Computed values

crystal & system & theory & remark & energy relative to AbbA BaaB stacking [meV per unit cell] & interlayer spacing between the facing atomic planes [Å] & electrostatic potential step (vacuum above minus below) [mV] \\
\hline
bilayer of GaSe-type In2SSe (S-In-In-Se from the bottom) midway between AbbA BaaB and AbbA CbbC stacking & site order: bottom to top, uppercase = anion & r2SCAN+rVV10 & not checked against measurements & 19.34 & 3.210 & 328.9 \\